DFT results

Within DFT-PBEsol, NaLiTaNbO<sub>6</sub> (C2, no. 5) (remark: doubtful: the cell and its end members may not have kept one structure) is found to have a formation energy referenced to the C2 phases of Li<sub>2</sub>TaNbO<sub>6</sub> and Na<sub>2</sub>TaNbO<sub>6</sub> of -3.119 meV/atom.